DFT results

Calculations on Na₂PmHoS₄ (P2/m) with r2SCAN yield a CBM effective mass of 0.58 mₑ.

With r2SCAN, we obtain for LaRuPtGa2 (P4/nmm) a reflectivity (450 nm) of 48 %, a reflectivity (550 nm) of 58 %, a reflectivity (633 nm) of 57 % and a reflectivity (650 nm) of 58 %.

With r2SCAN, we obtain for MgHfRhCu (F4̄3m) an absorption cross section per unit volume of a small sphere in water from 400 to 700 nm of 18 μm²/μm³ and an absorption cross section per unit volume of a small sphere in water from 700 to 1350 nm of 8.1 μm²/μm³.

Calculations on CaCu₂Ga (P6₃/mmc) with r2SCAN yield an average volume of calcium atoms by Bader partitioning of 15.2 Å³, an average volume of copper atoms by Bader partitioning of 19.3 Å³ and an average volume of gallium atoms by Bader partitioning of 21.6 Å³.

Calculations on Ti₂PtIn (P4/mmm) with r2SCAN yield a magnitude of CQ(In) of 186 MHz and a highest ν_NQR(In) of 31.0 MHz.

Calculations on Ag₃Sn (Pmm2) with r2SCAN yield an elastic tensor component C11 of 109 GPa, an elastic tensor component C12 of 65.6 GPa, an elastic tensor component C13 of 76.9 GPa, an elastic tensor component C22 of 141 GPa, an elastic tensor component C23 of 63.9 GPa and an elastic tensor component C33 of 100 GPa.

With r2SCAN shifted to the HSE06 gap, we obtain for PbAl₂O₅ (Cmcm) a photon energy hν at the 1 per micron onset of direct absorption of 3.44 eV, a calculated absorption onset relative to the band gap of 0.51 eV, a photon energy hν at the 10 per micron onset of direct absorption of 3.74 eV, a direct optical absorption coefficient α at λ = 589 nm of 0.00 per μm and a photovoltaic efficiency limit of a 0.5 μm film from direct optical transitions of 1.4 %.

Calculations on BaCe₂ZnN₄ (Cmcm) with r2SCAN yield an energy separation between the two highest valence bands of 0.00 eV.